Calculated properties

Q: What does MACE-MPA-0 (machine-learned potential) give for hexagonal ZnS (P6_3mc, no. 186) (biaxial ε_∥ = +1.5%, (0001) plane)?
A: The elastic strain energy is 4.091 meV atom⁻¹ and the mean biaxial stress (tension positive) is 2.112 GPa.

Task: estimate the PET-MAD-S 1.6 (machine-learned potential) result for cubic SiC7 (P-43m, no. 215) (biaxial ε_∥ = +2%, (001) plane).
Answer: elastic strain energy 14.13 meV atom⁻¹ and mean biaxial stress (tension positive) 16.02 GPa

Q: What does PET-OMAD-S (machine-learned potential) give for trigonal Ga2InP3 (P3m1, no. 156) (biaxial ε_∥ = -1.2%, (11-20) plane)?
A: The elastic strain energy is 2.860 meV atom⁻¹ and the mean biaxial stress (tension positive) is -1.774 GPa.

Task: estimate the MACE-MPA-0 (machine-learned potential) result for tetragonal ZnAgMn6N2 (P4/mmm, no. 123) (uniaxial strain ε = +2.4% along [100]).
Answer: elastic strain energy 3.293 meV atom⁻¹ and uniaxial tensile stress (negative in compression) 3.664 GPa

Task: estimate the DFT (r2SCAN) result for tetragonal ZnCo6GeC2 (P4/mmm, no. 123) (biaxial ε_∥ = +0.8%, (001) plane).
Answer: elastic strain energy 1.845 meV atom⁻¹ and mean biaxial stress (tension positive) 3.696 GPa

Task: estimate the DFT (LDA) result for Mn6IrPt (P-6m2) (+1.5% biaxial strain in the (0001) plane, other dimensions held) (remark: doubtful: it includes the strain energy of another functional's geometry).
Answer: elastic strain energy 43.79 meV atom⁻¹

Q: What does PET-OMAD-S (machine-learned potential) give for tetragonal Ti2SrBaO6 (P4/mmm, no. 123) (uniaxial strain ε = +2.4% along [100])?
A: The elastic strain energy is 5.907 meV atom⁻¹ and the uniaxial tensile stress (negative in compression) is 6.423 GPa.

Task: estimate the SevenNet-l3i5 (machine-learned potential) result for trigonal CrMoW3N5 (P3m1, no. 156) (uniaxial strain ε = -0.5% along [0001]).
Answer: elastic strain energy 0.421 meV atom⁻¹ and uniaxial tensile stress (negative in compression) -2.684 GPa

Task: estimate the PET-OMat-S (machine-learned potential) result for monoclinic Ti3ZrO8 (Cm, no. 8) (biaxial ε_∥ = +1.6%, (100) plane).
Answer: elastic strain energy 4.747 meV atom⁻¹ and mean biaxial stress (tension positive) 3.574 GPa

Q: What does PW91 give for Sn3Pb3Si2 (P3m1) (-1% uniaxial strain along [1-100]) (remark: doubtful: it includes the strain energy of another functional's geometry)?
A: The elastic strain energy is 0.325 meV atom⁻¹.

Q: What does DFT (LDA) give for gamma-Ge3N4 (Fd-3m, no. 227) (biaxial ε_∥ = -1%, (111) plane)?
A: The elastic strain energy is 4.539 meV atom⁻¹ and the mean biaxial stress (tension positive) is -6.783 GPa.

Q: What does PET-OMat-S (machine-learned potential) give for monoclinic SiGe (Cm, no. 8) (+3% uniaxial deformation along [100], cell otherwise fixed)?
A: The elastic strain energy is 8.754 meV atom⁻¹ and the uniaxial tensile stress (negative in compression) is 4.133 GPa.